Relaxed structures from a DFT study of Ir substituting for Al at the coincidence interface of IrAl(110) with O-terminated α-quartz SiO2(0001)

They can include metastable forms and reference structures, such as a clean host or a free molecule. Learned potentials proposed many of the starting structures, and made any amorphous part.

A periodic cell (Al62Ir64O72Si30), relaxed in r2SCAN with the first 38 atoms held:
228
Lattice="0 8.4671 0 -14.9678 0 0 -0.5509 -0.9643 24.3807" pbc="T T T"
Al -13.237 5.798 0.03
Ir -11.654 3.869 0.143
Al -4.306 5.952 0.079
Ir -8.662 8.091 0.149
Ir -5.742 3.913 0.219
Ir -14.893 3.962 0.206
Ir -8.649 4.043 0.19
Ir -2.746 4.045 0.237
Ir -14.695 8.234 0.212
Ir -11.917 8.236 0.198
Ir -2.844 8.154 0.217
Ir -5.69 8.269 0.213
Si -12.215 1.579 21.498
Si -9.733 5.807 21.552
Si -14.733 5.739 21.717
Si -7.29 1.727 21.75
Si -2.18 1.705 21.793
Si -4.706 5.992 21.775
O -13.592 0.952 21.983
O -0.994 4.904 22.312
O -10.976 5.304 22.412
O -5.91 1.82 22.624
O -8.476 5.984 22.592
O -3.346 6.146 22.655
O -8.473 1.477 22.832
O -11.264 1.665 22.831
O -3.3 1.253 22.92
O -0.937 1.65 22.893
O -5.817 5.534 22.92
O -13.713 5.913 22.992
Al -14.182 0.908 23.604
Al -2.096 5.154 23.636
Al -4.886 0.878 23.799
Al -7.585 5.045 23.811
Al -10.874 5.057 24.145
Al -10.785 0.637 24.218
Al -1.925 0.715 24.338
Al -7.863 0.76 24.372
Ir -8.776 1.664 2.149
Al -13.239 3.763 2.09
Al -10.241 3.791 2.134
Al -10.266 8.015 2.072
Al -1.27 8.018 2.147
Ir -14.771 1.713 2.204
Ir -11.746 1.671 2.181
Ir -5.777 1.688 2.214
Ir -2.783 1.677 2.195
Al -7.261 3.802 2.172
Al -4.266 3.778 2.196
Al -1.3 3.813 2.228
Ir -14.747 5.904 2.189
Ir -11.763 5.903 2.154
Ir -8.779 5.916 2.179
Ir -5.78 5.914 2.197
Ir -2.77 5.936 2.241
Al -13.28 8.041 2.213
Al -7.258 8.009 2.168
Al -4.276 8.042 2.225
Al -13.257 1.689 4.25
Al -10.282 1.681 4.226
Al -7.274 1.679 4.246
Al -13.27 5.915 4.235
Al -10.259 5.916 4.23
Al -7.287 5.922 4.246
Al -4.271 1.684 4.275
Al -1.29 1.686 4.261
Ir -14.751 3.793 4.314
Ir -11.768 3.803 4.269
Ir -8.77 3.781 4.274
Ir -5.779 3.8 4.302
Ir -2.784 3.801 4.32
Al -4.279 5.924 4.267
Al -1.273 5.928 4.28
Ir -14.766 8.042 4.307
Ir -11.76 8.017 4.274
Ir -8.782 8.038 4.273
Ir -5.778 8.026 4.306
Ir -2.771 8.034 4.33
Ir -11.761 1.685 6.347
Ir -11.771 5.907 6.348
Ir -8.769 5.908 6.345
Ir -14.762 1.667 6.4
Ir -8.783 1.681 6.352
Ir -5.776 1.667 6.364
Ir -2.775 1.682 6.396
Al -13.273 3.799 6.419
Al -10.267 3.797 6.393
Al -7.26 3.797 6.41
Al -4.297 3.798 6.418
Al -1.268 3.795 6.448
Ir -14.759 5.927 6.386
Ir -5.784 5.919 6.368
Ir -2.775 5.91 6.389
Al -13.257 8.033 6.407
Al -10.289 8.032 6.394
Al -7.283 8.03 6.406
Al -4.252 8.03 6.447
Al -1.3 8.04 6.487
Ir -11.738 3.806 8.44
Ir -8.768 3.81 8.441
Al -10.254 5.938 8.444
Ir -8.789 8.039 8.426
Al -13.216 1.715 8.472
Al -10.295 1.67 8.523
Al -7.282 1.701 8.454
Al -4.284 1.677 8.505
Ir -14.754 3.809 8.508
Ir -5.763 3.804 8.469
Ir -2.818 3.825 8.455
Al -13.282 5.909 8.503
Al -7.273 5.903 8.528
Al -4.296 5.943 8.493
Al -1.284 5.927 8.534
Ir -11.793 8.038 8.457
Ir -5.802 8.026 8.463
Al -1.303 1.711 8.591
Ir -2.778 8.041 8.568
Ir -14.746 8.061 8.565
Ir -11.749 5.873 10.449
Ir -5.803 1.647 10.478
Ir -8.78 1.689 10.493
Ir -14.589 1.801 10.51
Ir -14.749 5.796 10.549
Ir -5.786 5.878 10.55
Ir -8.782 5.952 10.526
Ir -2.836 6.035 10.541
Al -7.328 -0.399 10.615
Ir -2.944 1.491 10.605
Ir -11.747 1.697 10.582
Al -10.254 3.833 10.621
Ir -1.43 3.717 10.876
Ir -4.128 3.804 10.949
Ir -13.412 8.006 10.947
Ir -1.07 -0.36 10.978
Al -10.403 7.915 11.147
Al -7.206 3.631 11.162
Al -13.151 3.77 11.219
Al -4.451 7.898 11.32
Al -7.275 5.896 12.531
Al -10.039 1.685 12.572
Al -4.631 1.816 12.616
Al -12.795 6.111 12.63
Al -2.126 5.167 12.797
Al -1.076 2.269 12.916
O -10.347 -0.037 13.012
O -7.528 4.168 13.008
O -13.088 4.329 13.018
O -4.844 0.007 13.089
O -1.194 0.417 13.083
O -2.216 3.669 13.834
O -9.514 2.611 13.912
O -2.048 6.509 13.898
O -6.865 6.873 13.854
O -14.695 2.493 13.988
O -12.078 6.703 14.066
O -4.506 2.46 14.193
Si -5.822 -0.494 14.345
Si -8.432 3.709 14.331
Si -11.094 -0.56 14.403
Si -13.718 3.664 14.415
Si -1.378 7.882 14.393
O -6.66 0.768 14.897
Si -3.483 3.467 14.873
O -9.169 5.04 14.873
O -11.891 0.706 14.997
O -14.505 4.911 15.069
O -4.215 4.87 15.179
O -15.044 7.448 15.306
O -2.253 0.387 15.368
O -12.566 3.165 15.444
O -9.935 7.472 15.444
O -7.402 3.203 15.468
O -4.902 7.392 15.533
Si -6.913 1.803 16.11
Si -14.583 6.119 16.133
Si -9.47 6.066 16.091
Si -12.047 1.807 16.168
O -2.8 2.88 16.205
Si -4.489 6.027 16.275
Si -2.216 1.425 16.603
O -13.155 6.346 16.848
O -10.614 2.035 16.875
O -5.557 2.022 16.964
O -10.645 5.495 17.04
O -8.131 6.302 16.954
O -8.074 1.248 17.084
O -0.724 1.645 17.133
O -3.155 6.317 17.109
O -13.098 1.289 17.289
O -5.634 5.566 17.313
O -0.658 5.657 17.291
O -3.216 0.909 17.758
Si -12.02 5.764 17.847
Si -9.474 1.442 17.859
Si -7.07 5.725 18.017
Si -14.457 1.445 18.144
Si -2.023 5.821 18.128
Si -4.658 1.491 18.196
O -9.881 0.003 18.465
O -12.454 4.357 18.512
O -7.513 4.272 18.557
O -5.41 0.257 18.882
O -2.485 4.458 18.878
O -14.758 0.122 19.028
O -11.818 6.838 19.032
O -9.303 2.464 19.099
O -14.367 2.71 19.143
O -4.451 2.703 19.244
O -6.999 6.71 19.306
O -1.85 6.944 19.262
Si -10.809 -0.547 19.672
Si -8.435 3.655 19.73
Si -13.308 3.774 19.754
Si -3.496 3.79 19.943
Si -6.225 -0.534 20.002
Si -0.892 -0.491 20.033
O -11.6 0.689 20.307
O -9.394 4.773 20.353
O -14.105 4.992 20.441
O -1.882 0.641 20.645
O -4.473 4.884 20.633
O -7.244 0.466 20.738
O -9.945 7.245 20.846
O -12.383 3.063 20.863
O -7.482 3.091 20.917
O -2.626 3.074 21.111
O -5.169 7.377 21.11
O -15.151 7.223 21.256

A periodic cell (Al62Ir64O72Si30), relaxed in r2SCAN with the first 38 atoms held:
228
Lattice="0 8.4671 0 -14.9678 0 0 -0.5509 -0.9643 24.3807" pbc="T T T"
Al -13.237 5.798 0.03
Ir -11.654 3.869 0.143
Al -4.306 5.952 0.079
Ir -8.662 8.091 0.149
Ir -5.742 3.913 0.219
Ir -14.893 3.962 0.206
Ir -8.649 4.043 0.19
Ir -2.746 4.045 0.237
Ir -14.695 8.234 0.212
Ir -11.917 8.236 0.198
Ir -2.844 8.154 0.217
Ir -5.69 8.269 0.213
Si -12.215 1.579 21.498
Si -9.733 5.807 21.552
Si -14.733 5.739 21.717
Si -7.29 1.727 21.75
Si -2.18 1.705 21.793
Si -4.706 5.992 21.775
O -13.592 0.952 21.983
O -0.994 4.904 22.312
O -10.976 5.304 22.412
O -5.91 1.82 22.624
O -8.476 5.984 22.592
O -3.346 6.146 22.655
O -8.473 1.477 22.832
O -11.264 1.665 22.831
O -3.3 1.253 22.92
O -0.937 1.65 22.893
O -5.817 5.534 22.92
O -13.713 5.913 22.992
Al -14.182 0.908 23.604
Al -2.096 5.154 23.636
Al -4.886 0.878 23.799
Al -7.585 5.045 23.811
Al -10.874 5.057 24.145
Al -10.785 0.637 24.218
Al -1.925 0.715 24.338
Al -7.863 0.76 24.372
Al -13.238 3.762 2.09
Al -10.242 3.79 2.137
Al -10.269 8.013 2.075
Al -1.268 8.018 2.145
Ir -14.768 1.71 2.203
Ir -11.746 1.669 2.187
Ir -8.78 1.663 2.151
Ir -5.782 1.688 2.209
Ir -2.785 1.677 2.186
Al -7.267 3.8 2.173
Al -4.271 3.778 2.191
Al -1.297 3.812 2.225
Ir -14.744 5.905 2.19
Ir -11.765 5.9 2.161
Ir -8.785 5.915 2.181
Ir -5.786 5.913 2.19
Ir -2.769 5.936 2.233
Al -13.277 8.039 2.214
Al -7.264 8.008 2.165
Al -4.279 8.041 2.22
Al -10.285 1.678 4.234
Al -7.278 1.679 4.245
Al -1.291 1.686 4.248
Al -13.27 5.911 4.244
Al -10.263 5.914 4.239
Al -7.288 5.918 4.241
Al -13.255 1.689 4.252
Al -4.279 1.683 4.264
Ir -14.748 3.792 4.31
Ir -11.769 3.801 4.283
Ir -8.775 3.778 4.28
Ir -5.783 3.798 4.298
Ir -2.79 3.801 4.304
Al -4.287 5.922 4.252
Al -1.271 5.925 4.274
Ir -14.762 8.04 4.311
Ir -11.767 8.013 4.288
Ir -8.784 8.036 4.275
Ir -5.785 8.025 4.297
Ir -2.774 8.033 4.312
Ir -8.759 5.904 6.342
Ir -14.766 1.675 6.393
Ir -11.772 1.675 6.37
Ir -8.784 1.677 6.354
Ir -5.778 1.666 6.361
Ir -2.782 1.678 6.365
Al -13.279 3.801 6.435
Al -10.277 3.79 6.406
Al -7.259 3.793 6.413
Al -4.296 3.794 6.412
Al -1.281 3.794 6.407
Ir -14.762 5.917 6.392
Ir -11.774 5.908 6.374
Ir -5.784 5.915 6.365
Ir -2.791 5.909 6.36
Al -10.281 8.03 6.39
Al -7.278 8.028 6.405
Al -4.272 8.029 6.42
Al -13.264 8.026 6.45
Al -1.304 8.036 6.452
Ir -8.769 3.793 8.447
Ir -2.784 3.804 8.424
Al -10.211 5.918 8.402
Ir -8.776 8.046 8.429
Al -13.259 1.694 8.468
Al -10.304 1.682 8.52
Al -7.269 1.7 8.467
Al -4.261 1.679 8.507
Ir -11.772 3.815 8.491
Ir -5.749 3.798 8.468
Al -7.26 5.894 8.539
Al -4.285 5.925 8.498
Al -1.339 5.943 8.491
Ir -14.77 8.033 8.518
Ir -11.737 8.023 8.513
Ir -5.799 8.026 8.464
Ir -2.814 8.039 8.482
Al -1.319 1.677 8.552
Ir -14.787 3.831 8.561
Al -13.309 5.924 8.56
Ir -11.614 5.878 10.414
Ir -14.717 1.637 10.489
Ir -11.851 1.704 10.519
Ir -8.79 1.685 10.511
Ir -5.756 1.65 10.478
Ir -8.777 5.955 10.532
Al -7.318 -0.397 10.608
Ir -2.856 1.49 10.625
Ir -5.762 5.877 10.556
Ir -14.966 5.998 10.57
Ir -2.815 6.077 10.564
Al -10.257 3.775 10.661
Ir -13.26 7.951 10.82
Ir -4.115 3.807 10.933
Ir -1.375 3.752 10.906
Ir -13.38 3.878 10.871
Al -7.194 3.642 11.14
Al -10.392 7.99 11.128
Al -4.459 7.913 11.315
Al -1.16 -0.338 11.385
Al -7.243 5.906 12.524
Al -12.82 6 12.546
Al -4.554 1.816 12.606
Al -9.632 1.571 12.695
Al -2.135 5.177 12.815
Al -1.084 2.275 12.917
O -10.351 -0.02 13.021
O -7.488 4.18 13.019
O -13.1 4.3 13.033
O -4.832 0.014 13.095
O -1.125 0.336 13.136
O -2.226 3.677 13.843
O -6.874 6.906 13.847
O -2.044 6.507 13.94
O -14.728 2.46 14.014
O -12.133 6.713 13.955
O -9.342 2.539 14.051
O -4.498 2.453 14.193
Si -5.817 -0.475 14.347
Si -13.733 3.635 14.402
Si -8.322 3.728 14.384
Si -11.146 7.884 14.378
Si -1.37 7.856 14.488
O -6.655 0.789 14.904
Si -3.493 3.471 14.881
O -9.133 5.022 14.895
O -11.934 0.662 15.013
O -14.522 4.872 15.096
O -4.238 4.869 15.181
O -2.25 0.402 15.402
O -12.582 3.134 15.44
O -15.052 7.418 15.399
O -9.991 7.424 15.417
O -7.265 3.27 15.515
O -4.903 7.397 15.536
Si -6.871 1.823 16.128
Si -9.464 6.057 16.096
Si -12.063 1.783 16.168
O -2.813 2.892 16.218
Si -14.57 6.064 16.174
Si -4.484 6.033 16.278
Si -2.204 1.454 16.629
O -13.123 6.302 16.843
O -10.622 2.013 16.862
O -8.119 6.328 16.946
O -5.515 1.99 16.983
O -8.068 1.292 17.072
O -0.707 1.692 17.131
O -10.612 5.468 17.065
O -3.121 6.304 17.077
O -13.096 1.274 17.311
O -5.618 5.593 17.338
O -0.629 5.616 17.352
O -3.174 0.926 17.804
Si -9.473 1.452 17.85
Si -11.994 5.743 17.859
Si -7.069 5.738 18.018
Si -2.024 5.8 18.136
Si -14.458 1.445 18.153
Si -4.635 1.47 18.229
O -9.861 0.011 18.467
O -12.437 4.343 18.529
O -7.517 4.282 18.548
O -5.386 0.219 18.881
O -2.518 4.439 18.867
O -14.796 0.113 19.009
O -11.8 6.838 19.026
O -9.312 2.479 19.087
O -14.357 2.695 19.17
O -4.47 2.675 19.29
O -7.013 6.709 19.317
O -1.876 6.922 19.277
Si -10.798 -0.542 19.67
Si -8.436 3.661 19.724
Si -13.302 3.77 19.768
Si -6.225 -0.54 20.007
Si -0.913 -0.502 20.031
Si -3.509 3.78 19.955
O -11.599 0.691 20.303
O -9.394 4.778 20.349
O -14.102 4.991 20.444
O -1.894 0.634 20.649
O -4.48 4.882 20.636
O -7.238 0.474 20.728
O -9.942 7.249 20.85
O -12.376 3.068 20.879
O -7.488 3.089 20.912
O -2.618 3.078 21.115
O -5.174 7.378 21.12
O -15.153 7.221 21.249

A periodic cell (Al62Ir64O72Si30), relaxed in r2SCAN with the first 38 atoms held:
228
Lattice="0 8.4671 0 -14.9678 0 0 -0.5509 -0.9643 24.3807" pbc="T T T"
Al -13.237 5.798 0.03
Ir -11.654 3.869 0.143
Al -4.306 5.952 0.079
Ir -8.662 8.091 0.149
Ir -5.742 3.913 0.219
Ir -14.893 3.962 0.206
Ir -8.649 4.043 0.19
Ir -2.746 4.045 0.237
Ir -14.695 8.234 0.212
Ir -11.917 8.236 0.198
Ir -2.844 8.154 0.217
Ir -5.69 8.269 0.213
Si -12.215 1.579 21.498
Si -9.733 5.807 21.552
Si -14.733 5.739 21.717
Si -7.29 1.727 21.75
Si -2.18 1.705 21.793
Si -4.706 5.992 21.775
O -13.592 0.952 21.983
O -0.994 4.904 22.312
O -10.976 5.304 22.412
O -5.91 1.82 22.624
O -8.476 5.984 22.592
O -3.346 6.146 22.655
O -8.473 1.477 22.832
O -11.264 1.665 22.831
O -3.3 1.253 22.92
O -0.937 1.65 22.893
O -5.817 5.534 22.92
O -13.713 5.913 22.992
Al -14.182 0.908 23.604
Al -2.096 5.154 23.636
Al -4.886 0.878 23.799
Al -7.585 5.045 23.811
Al -10.874 5.057 24.145
Al -10.785 0.637 24.218
Al -1.925 0.715 24.338
Al -7.863 0.76 24.372
Al -13.234 3.767 2.09
Al -10.233 3.794 2.133
Al -10.262 8.017 2.074
Al -1.264 8.022 2.145
Ir -14.762 1.715 2.197
Ir -11.736 1.674 2.18
Ir -8.77 1.665 2.151
Ir -5.774 1.69 2.211
Ir -2.779 1.679 2.189
Al -7.258 3.804 2.172
Al -4.264 3.782 2.193
Al -1.294 3.816 2.225
Ir -14.739 5.908 2.186
Ir -11.756 5.904 2.154
Ir -8.773 5.918 2.181
Ir -5.776 5.916 2.196
Ir -2.763 5.939 2.236
Al -13.272 8.044 2.212
Al -7.256 8.011 2.166
Al -4.273 8.044 2.222
Al -13.242 1.694 4.242
Al -10.27 1.683 4.23
Al -7.264 1.683 4.248
Al -1.278 1.693 4.248
Al -13.258 5.919 4.237
Al -10.248 5.92 4.234
Al -7.278 5.924 4.249
Al -4.269 1.689 4.266
Ir -14.737 3.8 4.303
Ir -11.753 3.807 4.27
Ir -8.76 3.784 4.277
Ir -5.77 3.804 4.302
Ir -2.777 3.808 4.309
Al -4.272 5.927 4.263
Al -1.262 5.929 4.277
Ir -14.753 8.045 4.303
Ir -11.75 8.019 4.275
Ir -8.77 8.041 4.276
Ir -5.771 8.03 4.303
Ir -2.762 8.035 4.32
Ir -11.747 1.681 6.348
Ir -14.745 1.682 6.373
Ir -8.763 1.686 6.356
Ir -5.76 1.673 6.368
Ir -2.77 1.695 6.367
Al -13.253 3.806 6.411
Al -10.255 3.8 6.399
Al -7.242 3.802 6.414
Al -4.279 3.806 6.417
Al -1.26 3.804 6.426
Ir -14.744 5.925 6.383
Ir -11.754 5.917 6.354
Ir -8.752 5.91 6.35
Ir -5.768 5.924 6.372
Ir -2.766 5.908 6.382
Al -13.245 8.036 6.427
Al -10.265 8.036 6.391
Al -7.268 8.035 6.414
Al -4.254 8.036 6.428
Al -1.278 8.041 6.457
Ir -11.733 3.804 8.439
Ir -8.743 3.811 8.446
Ir -8.77 8.048 8.435
Al -13.207 1.715 8.479
Al -10.273 1.688 8.51
Al -7.249 1.709 8.476
Al -4.249 1.686 8.515
Al -1.299 1.68 8.506
Ir -14.756 3.799 8.481
Ir -5.726 3.813 8.47
Ir -2.775 3.822 8.484
Al -13.277 5.91 8.515
Al -10.231 5.93 8.45
Al -7.25 5.909 8.535
Al -4.265 5.946 8.51
Al -1.271 5.959 8.539
Ir -11.745 8.041 8.484
Ir -5.784 8.034 8.471
Ir -14.704 8.062 8.501
Ir -2.787 8.052 8.477
Ir -14.77 1.726 10.495
Ir -8.775 1.692 10.502
Ir -5.73 1.667 10.494
Ir -11.731 5.831 10.45
Ir -8.755 5.96 10.537
Al -7.303 -0.377 10.623
Ir -2.774 1.454 10.635
Ir -11.731 1.739 10.573
Al -10.212 3.844 10.64
Ir -14.746 5.875 10.581
Ir -5.762 5.889 10.56
Ir -2.788 6.174 10.588
Ir -13.214 -0.405 10.839
Ir -4.099 3.837 10.908
Ir -1.401 3.882 10.86
Al -7.2 3.635 11.171
Al -13.253 3.728 11.193
Al -10.404 7.89 11.169
Al -4.488 7.941 11.334
Al -0.925 -0.402 11.457
Al -7.243 5.907 12.549
Al -10.002 1.67 12.594
Al -4.422 1.843 12.627
Ir -1.07 2.252 12.607
Al -12.908 6.062 12.578
Al -2.297 5.297 12.875
O -10.372 -0.044 13.022
O -7.51 4.176 13.015
O -13.188 4.267 13.006
O -4.793 0.046 13.105
O -0.817 0.039 13.191
O -6.803 6.899 13.849
O -9.494 2.61 13.926
O -2.377 3.879 13.884
O -12.19 6.725 13.99
O -14.809 2.444 14.124
O -2.211 6.551 14.07
O -4.565 2.502 14.194
Si -8.417 3.718 14.337
Si -5.786 -0.448 14.358
Si -13.801 3.646 14.434
Si -11.172 7.887 14.385
Si -1.384 7.833 14.561
O -6.671 0.786 14.895
Si -3.589 3.546 14.901
O -9.166 5.049 14.861
O -11.944 0.696 14.987
O -14.539 4.923 15.087
O -2.243 0.514 15.322
O -4.428 4.882 15.252
O -12.626 3.151 15.444
O -10.037 7.425 15.441
O -7.402 3.226 15.489
O -15.171 7.391 15.601
O -4.889 7.461 15.578
Si -6.93 1.812 16.113
Si -9.488 6.052 16.093
Si -12.102 1.791 16.164
O -2.882 2.954 16.224
Si -14.61 6.027 16.261
Si -4.51 6.082 16.321
Si -2.245 1.518 16.587
O -10.668 2.016 16.874
O -13.146 6.272 16.889
O -8.141 6.318 16.941
O -5.593 2.022 16.994
O -8.117 1.25 17.054
O -10.625 5.445 17.067
O -3.097 6.28 17.061
O -0.767 1.756 17.157
O -13.153 1.271 17.283
O -0.626 5.489 17.436
O -5.619 5.705 17.433
O -3.228 0.933 17.734
Si -9.506 1.445 17.847
Si -11.997 5.715 17.879
Si -7.101 5.764 18.044
Si -14.506 1.449 18.143
Si -4.68 1.462 18.202
Si -2.044 5.756 18.154
O -9.894 0.005 18.466
O -12.435 4.31 18.539
O -7.523 4.291 18.552
O -5.418 0.192 18.846
O -2.58 4.412 18.875
O -14.843 0.101 18.977
O -9.315 2.475 19.078
O -11.797 6.805 19.052
O -14.36 2.669 19.194
O -4.504 2.63 19.31
O -1.899 6.891 19.29
O -7.093 6.723 19.354
Si -10.81 -0.553 19.679
Si -8.443 3.659 19.721
Si -13.309 3.753 19.777
Si -6.242 -0.545 19.999
Si -0.936 -0.518 20.022
Si -3.554 3.749 19.966
O -11.611 0.684 20.304
O -9.402 4.774 20.35
O -14.102 4.98 20.45
O -7.233 0.48 20.732
O -1.904 0.625 20.653
O -4.512 4.854 20.659
O -12.374 3.07 20.893
O -7.498 3.088 20.913
O -9.943 7.254 20.86
O -2.635 3.073 21.122
O -5.174 7.368 21.099
O -15.152 7.218 21.237

A periodic cell (Al62Ir64O72Si30, net moment 1.6 μB), relaxed in r2SCAN with the first 38 atoms held:
228
Lattice="0 8.4671 0 -14.9678 0 0 -0.5509 -0.9643 24.3807" pbc="T T T"
Al -13.237 5.798 0.03
Ir -11.654 3.869 0.143
Al -4.306 5.952 0.079
Ir -8.662 8.091 0.149
Ir -5.742 3.913 0.219
Ir -14.893 3.962 0.206
Ir -8.649 4.043 0.19
Ir -2.746 4.045 0.237
Ir -14.695 8.234 0.212
Ir -11.917 8.236 0.198
Ir -2.844 8.154 0.217
Ir -5.69 8.269 0.213
Si -12.215 1.579 21.498
Si -9.733 5.807 21.552
Si -14.733 5.739 21.717
Si -7.29 1.727 21.75
Si -2.18 1.705 21.793
Si -4.706 5.992 21.775
O -13.592 0.952 21.983
O -0.994 4.904 22.312
O -10.976 5.304 22.412
O -5.91 1.82 22.624
O -8.476 5.984 22.592
O -3.346 6.146 22.655
O -8.473 1.477 22.832
O -11.264 1.665 22.831
O -3.3 1.253 22.92
O -0.937 1.65 22.893
O -5.817 5.534 22.92
O -13.713 5.913 22.992
Al -14.182 0.908 23.604
Al -2.096 5.154 23.636
Al -4.886 0.878 23.799
Al -7.585 5.045 23.811
Al -10.874 5.057 24.145
Al -10.785 0.637 24.218
Al -1.925 0.715 24.338
Al -7.863 0.76 24.372
Al -13.237 3.764 2.091
Al -10.242 3.79 2.138
Al -10.268 8.013 2.076
Al -1.268 8.019 2.146
Ir -14.769 1.712 2.2
Ir -11.745 1.669 2.183
Ir -8.778 1.661 2.152
Ir -5.78 1.686 2.213
Ir -2.785 1.677 2.188
Al -7.266 3.8 2.174
Al -4.27 3.779 2.195
Al -1.297 3.813 2.227
Ir -14.745 5.905 2.188
Ir -11.764 5.902 2.156
Ir -8.783 5.915 2.181
Ir -5.784 5.912 2.196
Ir -2.769 5.936 2.237
Al -13.277 8.039 2.215
Al -7.263 8.006 2.168
Al -4.278 8.04 2.223
Al -13.256 1.69 4.248
Al -10.286 1.679 4.231
Al -7.276 1.677 4.248
Al -13.27 5.914 4.241
Al -10.263 5.912 4.237
Al -7.29 5.916 4.248
Al -4.276 1.684 4.268
Al -1.29 1.687 4.252
Ir -14.748 3.794 4.309
Ir -11.769 3.802 4.276
Ir -8.772 3.776 4.28
Ir -5.784 3.796 4.305
Ir -2.787 3.801 4.309
Al -4.282 5.921 4.262
Al -1.27 5.926 4.277
Ir -14.764 8.042 4.305
Ir -11.763 8.014 4.282
Ir -8.784 8.033 4.278
Ir -5.782 8.024 4.302
Ir -2.773 8.033 4.317
Ir -8.766 5.895 6.346
Ir -14.766 1.672 6.387
Ir -11.771 1.675 6.354
Ir -8.783 1.672 6.352
Ir -5.774 1.662 6.367
Ir -2.782 1.682 6.373
Al -13.272 3.8 6.437
Al -10.276 3.791 6.408
Al -7.27 3.791 6.434
Al -4.299 3.796 6.412
Al -1.269 3.799 6.424
Ir -14.759 5.924 6.386
Ir -11.775 5.907 6.359
Ir -5.784 5.914 6.371
Ir -2.78 5.909 6.371
Al -13.264 8.028 6.438
Al -10.289 8.024 6.401
Al -7.281 8.02 6.406
Al -4.261 8.027 6.43
Al -1.295 8.035 6.463
Al -7.273 1.698 8.441
Ir -2.802 3.818 8.425
Al -10.244 5.933 8.425
Ir -8.766 8.014 8.428
Al -13.271 1.717 8.473
Al -10.295 1.665 8.48
Al -4.262 1.676 8.532
Al -1.31 1.689 8.544
Ir -14.796 3.826 8.502
Ir -11.747 3.81 8.469
Ir -8.787 3.794 8.479
Ir -5.741 3.799 8.475
Al -13.3 5.906 8.536
Al -7.269 5.886 8.533
Al -4.275 5.933 8.504
Al -1.301 5.945 8.544
Ir -14.746 8.038 8.524
Ir -11.783 8.026 8.499
Ir -5.793 8.02 8.466
Ir -2.797 8.042 8.496
Ir -11.692 5.865 10.445
Ir -11.807 1.646 10.493
Ir -8.778 1.556 10.45
Ir -14.748 1.726 10.506
Ir -5.806 1.667 10.481
Ir -8.784 5.938 10.541
Ir -2.848 1.456 10.643
Ir -14.813 5.858 10.596
Ir -5.769 5.853 10.558
Ir -2.81 6.105 10.586
Al -7.286 8.023 10.624
Ir -10.299 3.743 10.849
Ir -4.105 3.793 10.9
Ir -1.456 3.755 10.884
Ir -13.269 8.011 10.874
Al -7.413 3.623 11.132
Al -13.212 3.752 11.148
Al -10.373 7.947 11.169
Al -4.506 7.908 11.323
Al -1.008 -0.379 11.362
Al -7.239 5.87 12.546
Al -10.009 1.827 12.564
Al -4.591 1.811 12.6
Al -12.858 6.081 12.583
Al -2.1 5.179 12.82
Al -1.064 2.244 12.888
O -10.408 0.076 12.981
O -7.511 4.146 13.016
O -13.123 4.295 12.982
O -4.853 0.011 13.095
O -1.093 0.318 13.126
O -2.218 3.674 13.833
O -6.86 6.871 13.862
O -14.724 2.483 14.005
O -9.401 2.515 14.011
O -2.03 6.5 13.956
O -12.108 6.736 13.98
O -4.505 2.465 14.175
Si -11.119 -0.538 14.358
Si -5.824 -0.488 14.355
Si -13.729 3.654 14.399
Si -8.383 3.691 14.363
Si -1.365 7.86 14.485
O -6.659 0.771 14.913
Si -3.491 3.476 14.863
O -9.159 5.01 14.877
O -11.922 0.683 15.024
O -14.494 4.916 15.062
O -4.235 4.874 15.168
O -2.251 0.418 15.38
O -12.57 3.157 15.423
O -15.053 7.439 15.413
O -9.947 7.445 15.368
O -7.325 3.241 15.501
O -4.893 7.399 15.538
Si -6.895 1.813 16.124
Si -9.463 6.068 16.064
Si -12.057 1.807 16.171
O -2.823 2.897 16.207
Si -14.571 6.08 16.174
Si -4.483 6.029 16.274
Si -2.215 1.459 16.617
O -10.623 2.038 16.876
O -13.135 6.317 16.859
O -8.119 6.319 16.924
O -5.537 2.005 16.979
O -10.622 5.508 17.043
O -8.075 1.272 17.083
O -0.721 1.696 17.134
O -3.123 6.299 17.079
O -13.105 1.306 17.302
O -5.62 5.585 17.329
O -0.635 5.596 17.331
O -3.192 0.926 17.783
Si -9.477 1.453 17.857
Si -11.994 5.753 17.858
Si -7.074 5.737 18.005
Si -2.021 5.796 18.13
Si -14.465 1.46 18.15
Si -4.649 1.478 18.215
O -9.878 0.01 18.462
O -12.429 4.346 18.523
O -7.522 4.284 18.546
O -5.393 0.229 18.879
O -2.511 4.441 18.873
O -14.787 0.127 19.012
O -11.804 6.833 19.04
O -9.308 2.471 19.1
O -14.364 2.712 19.164
O -4.468 2.681 19.278
O -7.018 6.716 19.299
O -1.858 6.927 19.26
Si -10.801 -0.543 19.674
Si -8.434 3.661 19.726
Si -13.298 3.776 19.763
Si -6.23 -0.54 19.999
Si -0.906 -0.498 20.028
Si -3.508 3.78 19.953
O -11.6 0.69 20.306
O -9.394 4.776 20.351
O -14.095 4.996 20.444
O -1.893 0.633 20.648
O -4.479 4.88 20.638
O -7.24 0.472 20.73
O -12.377 3.066 20.874
O -7.483 3.091 20.914
O -9.939 7.25 20.85
O -2.621 3.076 21.115
O -5.179 7.372 21.111
O -15.153 7.221 21.247
